* amorphous form of InGaZnO4, Zn atom (bonded to 4 O at 1.87 to 2.11 Å), quenched, defect-free, sample ID 8: r²SCAN (remark: such values missed their lab check; a learned potential made the glass; the sign means little, as η is near 1) ⁶⁷Zn quadrupole coupling constant (C_Q) -24.7 MHz, EFG asymmetry parameter η 0.92